Computed values

Compound, System, Functional, Remark, Thermodynamically stable charge state for all Fermi levels in the GaN gap [e]
an N vacancy with added 2 F near the interface of pseudomorphic Al0.25Ga0.75N on GaN(0001), "1.6 Å into the GaN from interface 1, the Ga face, (0001), of GaN against Al0.25Ga0.75N", r2SCAN, one site in one model; shallow levels aren't counted, 1
(V_N + 2F) defect near the interface of Al2SiO5 with the GaN(0001) substrate, "interface 1 (Al2SiO5 on Ga-polar GaN(0001)), 1.5 Å into the GaN", HISS, one site in one model; shallow levels aren't counted, 1